Computed values

NbFePb₂O₆ (P4/mmm, No. 123) by DFT (PBE) (remark: not the ground state) → lattice parameter a 3.988 Å, c lattice constant 8.203 Å, mass per unit volume 8.391 g/cm³, ⟨dNN⟩ 2.131 Å [lab value: PbNb0.5Fe0.5O3 (alloy, rhombohedral perovskite, R3m): density = 8.47 g/cm³ (ceramic, 298 K, X-ray density, X-ray diffraction)]
LaYAl2O6 (I-42m), +0.8% biaxial strain in the (001) plane by DFT (PBEsol) (remark: doubtful) → hole conductivity effective mass (directional harmonic mean) 1.129 m0
SnPbSe₂ (Pmm2, No. 25) by PBE0 (remark: doubtful) → calculated Eg^dir 0.998 eV
TaSi₃C₄ (P3m1, No. 156), +0.8% uniaxial strain parallel to [0001] by GFN1-xTB (tight binding) → volume per atom 12 Å^3/atom
Sn₃ZrS₃Se₅ (P3m1, No. 156) by rev-vdW-DF2 → volume per atom 25 Å^3/atom
FeB-type HfSi by SevenNet-l3i5 (machine-learned potential) → ΔEf -0.8 eV/atom [lab value: formation enthalpy = -142 kJ/mol (298 K)]
Si₃P₄ (P6₃/m, No. 176) by RPBE → volume per atom 22 Å^3/atom
SnGe₂Se₃ (C2/m, No. 12) by DFT (PBE) (remark: doubtful: the gap is so narrow that the bands may be crossed or inverted) → calculated Eg^dir 0.016 eV
ZnBaF₄ (R3̄m, No. 166) by HSE06@PBE → calculated bandgap energy 5.9 eV
cuprite (Cu₂O) by DFT (LDA) → Hill-averaged Poisson ratio 0.488, speed of sound (longitudinal, polycrystalline) 4.860 km s⁻¹, S-wave velocity of the polycrystalline material 0.736 km s⁻¹, θD from the mean sound velocity 109.2 K, hole conductivity effective mass (directional harmonic mean) 0.347 m0 [lab value: Poisson's ratio = 0.455 (Cu2O type, Hill average from single-crystal elastic constants, ultrasonic pulse), longitudinal speed of sound = 4.5 km/s (single crystal), Debye temperature = 185 K (cuprite, low-temperature limit), hole mass = 0.7 m_e]
W2MoO9 (Cmmm), -2% uniaxial strain along [010] by PET-MAD-S 1.6 (machine-learned potential) → volume per atom 15 Å^3/atom
Sn₂AlCuP₄ (I4̄, No. 82) by DFT (PBE) (remark: doubtful: it includes the strain energy of another functional's geometry) → ΔEf -0.2 eV/atom
GeIn₂S₂Te₂ (Imm2, No. 44) by PET-OMat-S (machine-learned potential) → volume per atom 27 Å^3/atom
ordered Si₀.₂₅Ge₀.₇₅C (P4̄3m, No. 215), -1% uniaxial strain parallel to [001] by GFN1-xTB (tight binding) → conduction-band effective mass 0.52 m0
FeMnCr₂ (P4/mmm, No. 123) by PET-OMat-S (machine-learned potential) → Voigt–Reuss–Hill shear modulus 75.66 GPa, Hill-averaged Young's modulus 195.8 GPa, elastic constant C11 240.6 GPa, elastic constant C12 121.6 GPa, elastic constant C13 126.5 GPa, elastic constant C33 201.1 GPa
Co₂VTiSi₂ (Pmn2₁, No. 31), (001) biaxial strain, ε = -1.5% by DFT (PBE) → density of states within about 0.4 eV of the Fermi energy 0.799 states/eV per atom, E(ε) − E(0) 6.075 meV atom⁻¹, avg. in-plane stress (+ = tension) -5.323 GPa